DFT results

HSE06 + spin-orbit coupling run on interface of Si0.625Ge0.375 with Si0.75Ge0.25, strained to Si (001) finished: electron barrier from Si0.625Ge0.375 into Si0.75Ge0.25 = -0.048 eV, hole barrier from Si0.625Ge0.375 into Si0.75Ge0.25 = 0.127 eV, computed bandgap of Si0.625Ge0.375 = 0.856 eV, computed bandgap of Si0.75Ge0.25 = 0.935 eV
a dielectric-dependent hybrid + spin-orbit coupling run on β-Al0.5In0.5GaO3/β-In0.5Ga1.5O3 on β-In0.5Ga1.5O3(001) finished: electron barrier from β-Al0.5In0.5GaO3 into β-In0.5Ga1.5O3 = -0.273 eV, computed bandgap of β-Al0.5In0.5GaO3 = 4.549 eV, computed bandgap of β-In0.5Ga1.5O3 = 4.404 eV